Formula & Symmetry & Method & Average volume per atom [Å³/atom] \\
\hline
AuTa4 & Fmmm & r2SCAN & 17.8 \\